DFT results

We ran DFT-r2SCAN on Sc2Pd2Au [C2/c] and found that its volume-normalized absorption cross section of a small nanosphere in water (400–700 nm) is 17 μm²/μm³ and its volume-normalized absorption cross section of a small nanosphere in water (700–1350 nm) is 6.4 μm²/μm³.
When YInWO6 [P42nm] is calculated with DFT-r2SCAN, the main component Vzz of the EFG tensor at W is 8.99 ×10²¹ V/m² and the W quadrupolar asymmetry parameter ηQ is 0.97.
We ran DFT-r2SCAN on Zr5NbFe4 [P4/mmm] and found that its modulus of rigidity (G) is 48.4 GPa, its Young's modulus is 128 GPa, its ν is 0.32, its ρ is 7.50 g/cm^3, its B is 121 GPa and its universal anisotropy index A^U is 0.49.
We ran DFT-r2SCAN on La2Pd3Ge2 [C2/m] and found that its La 5d partial density of states at the Fermi level per eV per La atom is 0.57, its La 4f partial density of states at the Fermi level per eV per La atom is 0.067, its Pd 4d partial density of states at the Fermi level per eV per Pd atom is 0.17, its Ge 4s partial density of states at the Fermi level per eV per Ge atom is 0.025 and its Ge 4p partial density of states at the Fermi level per eV per Ge atom is 0.41.
We ran DFT-r2SCAN on La6Ag3N2 [I4/mmm] and found that its mean atoms-in-molecules (AIM) charge on La is 1.37 e, its mean atoms-in-molecules (AIM) charge on Ag is -1.55 e and its mean atoms-in-molecules (AIM) charge on N is -1.77 e.
We ran DFT-r2SCAN on Ni3Sb2S2 [C2/m] and found that its first-neighbor distance r(Ni–S) is 2.18 Å and its first-neighbor distance r(Ni–Sb) is 2.57 Å.
We ran DFT-r2SCAN on Ta3Al3B [Fd-3m] and found that its plasma frequency ωp is 1.97 eV, its Fermi velocity vF (rms) is 2.77 ×10⁵ m/s and its resistivity–mean free path product (ρλ) is 37.9 ×10⁻¹⁶ Ω m².
When Ti3Fe2Ni [P4/mmm] is calculated with DFT-r2SCAN, the spectral position of the reflectivity minimum is 500 nm and the R at the reflectance dip is 48 %.